| compound | case | functional | remark | result |
|---|---|---|---|---|
| MoOI* → MoO* + I* on Mo(111) | - | RPBE//rev-vdW-DF2 | - | reaction barrier measured from the adsorbed reactant 0.72 eV |
| Ni(CH2CHCH2)* dissociation to Ni(CH2CHCH)* and H* on the Al/Ni-terminated NiAl(110) surface at a preadsorbed Al coverage of 12.8 nm⁻² | cell cross-section 0.94 nm^2 | RPBE//rev-vdW-DF2 | the barrier may be too high, as the path starts above the reactants' lowest state; the surface itself rearranges; the barrier may be too low, as DFT didn't follow the whole path | reaction barrier measured from the adsorbed reactant 2.27 eV; activation energy of the reverse reaction from the separately adsorbed products 1.13 eV |
| COH* dissociation into OH* and C* on Ni(111) | - | rev-vdW-DF2 | this method missed its lab check | reaction barrier measured from the adsorbed reactant 1.79 eV |
| reaction Ru(CH3C(O)CC(CH3)O)(acac)* → Ru(acac)* + CH3C(O)CC(CH3)O* on Ru/Si-terminated CsCl-type RuSi(110) | acac: acetylacetonate | optB88-vdW//rev-vdW-DF2 | the same calculation in rev-vdW-DF2 missed its lab check; the saddle has no imaginary mode on a rigid slab | reaction barrier measured from the adsorbed reactant 1.02 eV |
| Cl atom transfer from adsorbed SiCl2F to the Si-terminated (112) surface of tetragonal MoSi2, leaving SiClF* | - | r2SCAN+rVV10//rev-vdW-DF2 | the same calculation in rev-vdW-DF2 missed its lab check; the saddle has no imaginary mode on a rigid slab | reaction barrier measured from the adsorbed reactant 0.20 eV |
| bond cleavage in CH2NH2* to yield CH2* and NH2* on the Si-terminated HfSi(210) slab (bulk cell with b < c < a) | - | rev-vdW-DF2 | this method missed its lab check | reaction barrier measured from the adsorbed reactant 0.98 eV |
| the reaction Rh(hfac)* → Rh(CF3C(O)CC(CF3)O)* + H* on Rh(111) | hfac: hexafluoroacetylacetonate | r2SCAN+rVV10//rev-vdW-DF2 | the same calculation in rev-vdW-DF2 missed its lab check; the slab's lower magnetic state isn't used | reaction barrier measured from the adsorbed reactant 1.07 eV |
| elementary step SiBrI* + * → SiI* + Br* on C54-TiSi2(111) with Si termination | - | r2SCAN+rVV10//rev-vdW-DF2 | the same calculation in rev-vdW-DF2 missed its lab check; the saddle has no imaginary mode on a rigid slab | reaction barrier measured from the adsorbed reactant 0.53 eV |